First-principles data

| Crystal | Space group | Method | E_vac − E_F [eV] |
|---|---|---|---|
| trigonal NiLi₂N (213̄0) | P3̄m1, No. 164 | r2SCAN | 2.70 |